Computed values

| Crystal | Symmetry | Method | Result |
|---|---|---|---|
| monoclinic F$_6$KTl$_3$ | P2$_1$/c | r2SCAN shifted to the HSE06 gap | direct absorption edge (α = 1 μm⁻¹) 4.42 eV; theoretical offset of the absorption onset above the band gap 0.12 eV; direct absorption edge (α = 10 μm⁻¹) 4.57 eV; direct optical absorption coefficient α at λ = 589 nm 0.00 per μm; ideal solar conversion efficiency of a 0.5 micron thick PV cell without phonon-assisted absorption 0.0 % |
| cubic AgFe$_4$Nb | F$\bar{4}$3m | r²SCAN | C$_{abs}$/V of a small sphere in water (400–700 nm) 13 μm²/μm³; C$_{abs}$/V of a small sphere in water (700–1350 nm) 4.1 μm²/μm³ |
| trigonal silver hexafluorotitanate | P$\bar{3}$1m | r²SCAN | m$_e$* in the ab plane 8.9 m0; electron mass parallel to the c-axis 11 m0 |
| tetragonal GaIr$_2$Nb | P4/mmm | r²SCAN | elastic constant C$_{11}$ 456 GPa; elastic constant C$_{12}$ 146 GPa; elastic constant C$_{13}$ 196 GPa; elastic constant C$_{33}$ 407 GPa; elastic constant C$_{44}$ 141 GPa; elastic constant C$_{66}$ 99.0 GPa |